With DFT-PBEsol, we obtain for In3P2Sb in I-4m2 an average volume per atom of 28.2 Å³ per atom.

Calculations on the (101) surface of Ag4Zn5Al in P4/mmm (11.0 Å film) with BEEF-vdW yield a workfunction of 4.38 eV.

With DFT-HSE06, we obtain for Sr5Si2As in Fmmm a mean density of states in a window of roughly ±0.4 eV centred on EF of 0.252 states/eV per atom.

With MACE-MPA-0 (machine-learned potential), we obtain for C substituting for N in Ca2N in R-3m (1 in 16) a substitution energy E_sub of 3.34 eV.

Calculations on neutral La on the Pt site (La_Pt) (site 1 of 2) in La5Pt2Sn in Fmmm (pure-element reservoirs, 32-atom supercell) with DFT-HSE06 (remark: doubtful: it includes the strain energy of another functional's geometry) yield a defect formation energy of 3.87 eV.

Calculations on an ordered In0.25Al0.75N(11-20) slab in R3m (thickness t = 6.4 Å) with DFT-r2SCAN yield a calculated bandgap of 1.74 eV.

Calculations on the neutral Al self-interstitial (Al_i) in Ca2AgGa3Al4 in P-4m2 (pure-element reservoirs, 30-atom supercell) with DFT-r2SCAN (remark: doubtful) yield a defect formation energy of 2.01 eV.

With DFT-r2SCAN, we obtain for Ru4NiPt3Al8 in I4/mmm a formation energy of -0.97 eV/atom.

Calculations on a neutral S vacancy (V_S) (site 1 of 4) in Zn4S2SeTe in P3m1 (48-atom simulation cell) with DFT-r2SCAN yield a calculated widest band gap in the vicinity of the Fermi level of 0.587 eV and a calculated energy of the lowest unoccupied state relative to the highest occupied state of 0.587 eV.

Calculations on a neutral Se vacancy in CdZn2S2Se in R3m (24-atom cell, from the pure elements) with DFT (LDA) yield a defect formation energy of 1.71 eV.

Calculations on an ultrathin sheet of PbSnTe2 in Amm2 (1L) with DFT (LDA) yield a hole effective mass (harmonic mean over directions) of 0.086 m_e.

Calculations on PbBrI in P-62m with PET-OMat-S+D3(BJ) (machine-learned potential) yield a formation energy of -1.05 eV/atom.

Calculations on a (0001) film of InSn3 (about 11 Å thick, with Ga for the outermost In) with DFT-r2SCAN yield a workfunction of 4.21 eV.

With DFT (LDA), we obtain for CsGaSe2 in C2/c a me* of 0.24 m_e.

With DFT-r2SCAN, we obtain for a neutral Ru vacancy (V_Ru) in WRuCo2 in P4/mmm (pure-element reservoirs, 32-atom supercell) a defect formation energy of 2.39 eV.

With DFT-PBEsol, we obtain for a Pb atom occupying a Bi lattice site (Pb_Bi) (next to 4 Au and 6 Sb) in In3Au4Sb3Bi2 in Cm (1 in every 6 substituted) a mean density of states in a window of roughly ±0.4 eV centred on EF of 0.384 states/eV per atom.

Calculations on a Ti4Ga5Sn(110) slab in P4/m (thickness t = 9.0 Å) with DFT-HSE06 yield a mean density of states in a window of roughly ±0.2 eV centred on EF of 0.397 states/eV per atom.

Calculations on neutral Ga on the Pt site (Ga_Pt) (site 2 of 4) in Hf2Pt9Ga in P4/mmm (pure-element reservoirs, 24-atom supercell) with DFT-HSE06 (remark: doubtful: it includes the strain energy of another functional's geometry) yield a defect formation energy of 1.01 eV.

Calculations on a neutral interstitial H atom (H_i) in Pt2NiZn in P4/mmm (32-atom simulation cell) with DFT-r2SCAN yield a mean density of states in a window of roughly ±0.4 eV centred on EF of 0.611 states/eV per atom, a spin polarisation of the electronic states near the Fermi level of -40.27 %, a net magnetic moment of the simulation cell (spin only) of 9.458 μ_B and a highest spin magnetic moment among all atomic sites of 0.894 μ_B.

With DFT-r2SCAN, we obtain for Ga substituting for Cd (site 2 of 2) in Cd2Zn3Te5 in Cm (1 in 6) a substitution energy E_sub of 1.27 eV.

Calculations on a C atom occupying a N lattice site (C_N) (site 2 of 4) in InGa3Al2N6 in Pmm2 (1 in every 12 substituted) with DFT-HSE06 (remark: doubtful: it includes the strain energy of another functional's geometry) yield a substitution energy E_sub of 4.27 eV.

Calculations on the (001) surface of SnF3 in Fm-3m (8.7 Å film) with HSEsol yield a calculated min. direct gap of 5.393 eV.

With DFT (LDA), we obtain for a Mg4CuGa(001) slab in C2/c (thickness t = 4.8 Å) a mean density of states in a window of roughly ±0.2 eV centred on EF of 0.402 states/eV per atom.

Calculations on MnPtGe in P-6m2 with DFT-PBEsol yield a mean density of states in a window of roughly ±0.2 eV centred on EF of 0.472 states/eV per atom, an avg. Fermi velocity vF of 4.662 10⁵ m/s, a spin polarisation of the electronic states near the Fermi level of -31.85 %, a shear modulus (VRH average) of 36.74 GPa, a polycrystalline Young's modulus (Hill) of 102.1 GPa and a C11 of 248.2 GPa.

Calculations on a neutral Y vacancy (V_Y) in YMnGeO5 in P-1 (pure-element reservoirs, 32-atom supercell) with DFT-r2SCAN yield a defect formation energy of 9.96 eV.

With DFT-HSE06, we obtain for a Ni atom occupying a Mo lattice site (Ni_Mo) in rhombohedral MoB2 (1 in every 8 substituted) a substitution energy E_sub of 2.31 eV.

Calculations on a neutral Al vacancy (V_Al) in D019 Ni3Al (24-atom simulation cell) with TM yield a mean density of states in a window of roughly ±0.4 eV centred on EF of 0.908 states/eV per atom, a spin polarisation of the electronic states near the Fermi level of -42.89 %, a net magnetic moment of the simulation cell (spin only) of 5.992 μ_B and a highest spin magnetic moment among all atomic sites of 0.395 μ_B.

Calculations on a TaPt2Se3Te3(010) slab in Cm (thickness t = 3.8 Å) with DFT-HSE06 yield a workfunction of 5.64 eV.

With DFT-HSE06, we obtain for a HgPb2Br4(001) slab in C2/m (thickness t = 14.4 Å) a calculated min. direct gap of 2.849 eV.

Calculations on an ordered Al0.5Ga0.5N(11-20) slab in P3m1 (thickness t = 7.9 Å) with DFT (LDA) yield an EA of 3.82 eV.

With r²SCAN+rVV10, we obtain for an YNi2Al2(100) slab in I4/mmm (thickness t = 3.9 Å) a surface energy of 1.88 J m-2.

Calculations on a Ge atom occupying a Mg lattice site (Ge_Mg) in MgB4 in Pnma (1 in every 8 substituted) with DFT-HSE06 yield a calculated widest band gap in the vicinity of the Fermi level of 0.397 eV and a calculated energy of the lowest unoccupied state relative to the highest occupied state of 0.397 eV.